Simulation summary

Crystal  System  Functional  Remark  Reaction energy of filling the O vacancy (negative if favourable) (from ½F2, charge 0 when empty and +1 when filled, Fermi level at the conduction band minimum) [eV]  Reaction energy of filling the O vacancy (negative if favourable) (from ½F2, charge +2 when empty and +1 when filled, Fermi level at the conduction band minimum) [eV]
F on O's site in amorphous InGaZnO4  at an O site originally bonded to Ga at 1.85 Å, Zn at 2.05 Å, In at 2.16 Å, In at 2.55 Å  HSE  a learned potential made the glass; not checked against measurements; one site in one model  -4.68  -4.66